DFT results

When InAuCu2Sn8 in I4/mmm is calculated with HSE12s, the average volume per atom is 25.2 A^3/atom.
When Rh2O3(II)-type In2O3 ((001) biaxial strain, ε∥ = +4.5%, ε⊥ = 0) is calculated with r2SCAN, the total energy per atom referenced to zero strain is 58.62 meV per atom and the average in-plane stress (σxx + σyy)/2 (tensile > 0) is 15.23 GPa.